* Cs₂IrF₆ (P3̄m1, No. 164): HSE06 calculated smallest direct gap 2.23 eV
* Pd2MnPb (Fm-3m): r2SCAN volume per atom 17.3 Å³/atom
* NiPd2Cl6 (C2/m): r²SCAN+U magnetic moment per atom 0.00 μ_B/atom
* SrS₂ (I4/mcm, No. 140): r²SCAN+rVV10 shear modulus G 33 GPa, Young's modulus E 83 GPa
* Cr₃F₇ (Cmmm, No. 65): r²SCAN+U mass density 3.48 g/cm³
* Na₅Ti₃O₈ (F222, No. 22): r²SCAN+U mass density 3.72 g/cm³, decomposition energy ΔE_d (compound minus competing phases) 40 meV per atom
* KNaCaBr₄ (Imma, No. 74): r2SCAN magnetic moment per atom 0.00 μ_B/atom
* Ni₅PdSbTe₂ (I4mm, No. 107): r2SCAN bulk modulus B 110 GPa